Calculations on 3C-SiC (F-43m) with Be on 3.12% of the C sites (1.5×10²¹ cm⁻³) (periodic array of neutral dopants, at the undoped r2SCAN lattice, second-lowest competing form, site symmetry -43m) with r2SCAN (remark: not checked against measurements) yield an energy relative to the preferred form with site symmetry -42m of 0.11 eV, a mean nearest-neighbor distance of Be of 2.037 Å, a displacement of Be from the lattice site of 0.00 Å and a magnetic moment per dopant of 2 μB.